{"compound": "1T-ZrTe2", "system": "ε_[11-20] = +2%, uniaxial", "method": "HSEsol", "density of states within about 0.2 eV of the Fermi level [states/eV per atom]": 0.132}
{"compound": "Tl2ZrF6", "space_group": "P-3m1, #164", "method": "r2SCAN", "remark": "without LO-TO splitting", "top optical phonon [cm⁻¹]": 569}
{"compound": "InGaPSb", "space_group": "Pmm2, #25", "system": "biaxial ε_∥ = +2%, (100) plane", "method": "WC", "volume [Å³ per atom]": 28.0}
{"compound": "CaIrCoSi2", "space_group": "I-4m2, #119", "method": "PBEsol+DMFT", "largest lasting moment of a d shell in the paramagnet [μB]": 0.059, "largest instantaneous moment of a d shell [μB]": 1.355, "mass enhancement of the quasiparticles": 1.122}
{"compound": "K2AlInO4", "space_group": "P2/m, #10", "method": "GW (G₀W₀@HSE06)", "computed band gap [eV]": 5.32}
{"compound": "Nb4Ru3Al", "space_group": "P4/mmm, #123", "method": "r2SCAN", "density of states within about 0.2 eV of the Fermi level [states/eV per atom]": 0.939}
{"compound": "Hf3Ru2Ga", "space_group": "P4/mmm, #123", "method": "HSE06", "computed band gap [eV]": 0.00}
{"compound": "ZrMnCoGe", "space_group": "F-43m", "system": "+3% biaxial strain in the (001) plane", "method": "PBEsol", "remark": "without LO-TO splitting", "top optical phonon [cm⁻¹]": 246}
{"compound": "Pb3MgSe4", "space_group": "R-3m, #166", "method": "PBEsol", "computed band gap [eV]": 0.20}
{"compound": "Y2ScNa3O6", "space_group": "C2/m, #12", "method": "r2SCAN", "mean distance from the Na site to its 2 nearest neighbours [Å]": 2.435}
{"compound": "Rb3LuCl6", "space_group": "R-3, #148", "method": "r2SCAN", "remark": "doubtful: two programs disagree under PBEsol", "hole mass (harmonic mean over directions) [m_e]": 5.254}
{"compound": "anatase TiO2", "system": "ε_[100] = +1.5%, uniaxial", "method": "DD-PBE0", "computed smallest direct gap [eV]": 3.883, "measured": "unstrained TiO2 (anatase, I41/amd): smallest direct gap = 3.5 eV"}